(11-20)-oriented PdAu surface (space group P-6m2, #187), thickness t = 8.4 Å
functional: PBEsol
mean nearest-neighbour distance: 2.689 angstrom
geometric slab thickness excluding atomic radii: 6.931 angstrom
shortest interatomic contact: 2.629 angstrom

(100)-oriented MoRuAl4 surface (space group Cmmm, #65), thickness t = 6.8 Å
functional: vdW-DF-cx
work function Φ: 4.24 eV

CaCuP (space group P6_3/mmc, #194), Cu-site Hg, site fraction 1/8
functional: SevenNet-l3i5 (machine-learned potential)
ΔE_sub: 1.17 eV

ordered Hf0.5Zr0.5SnO4 (space group I-4, #82)
functional: MACE-MPA-0 (machine-learned potential)
remark: doubtful: the cell and its end members may not have kept one structure
energy relative to the composition-weighted average of Hf3ZrO8 and ZrSn3O8 in their I-42m forms: -13.83 meV per atom

Co2Ni2Cu, (001)-oriented slab, roughly 12 angstroms thick, using the ordered phase's crystallographic axes
functional: PBEsol
net spin moment: 0.93 Bohr magnetons per atom

Ga2AlInAs2BiSb (space group Pm), neutral Li interstitial, 32-atom cell, from the pure elements
functional: r2SCAN+D4
remark: doubtful
energy of formation: -0.14 eV

(110)-oriented Hf2CN surface (space group P4/mmm, #123), thickness t = 6.9 Å
functional: PBE
theoretical E_gap: 0.00 eV

rutile-type ZrO2 (space group P42/mnm), neutral N interstitial, 24-atom cell
functional: HSE06@PBE
theoretical energy separation between the highest filled and lowest empty states: 3.032 eV
total spin magnetic moment of the cell: 1 μ_B
largest single-site spin moment (m_max): 0.242 μ_B